Computed values

cubic Ni2O4Si (space group Fd-3m, cubic), S_{O} defect, substituted fraction x = 1/16 by HSE06 hybrid DFT → calculated maximum bandgap in the neighbourhood of the Fermi energy 3.119 eV, calculated HOMO-LUMO gap 3.119 eV, total spin moment per cell 16 Bohr magnetons, maximum local spin moment 1.756 Bohr magnetons
tetragonal Ag4BaPd2 (space group I4/mmm, tetragonal) by r2SCAN meta-GGA → density of states N(E) averaged over approximately EF ± 0.4 eV 0.311 states/eV per atom
AgIn5 (space group P4/mmm), (110) surface, 9.2 Å film by DFT-LDA (remark: doubtful) → density of states N(E) averaged over approximately EF ± 0.2 eV 0.439 states/eV per atom
monoclinic HfScTe4 (space group P2/m, monoclinic), two-dimensional structure, 1-layer by PET-MAD-S 1.6 (machine-learned potential) (remark: doubtful: it includes the strain energy of another functional's geometry) → ΔEf -1.00 eV per atom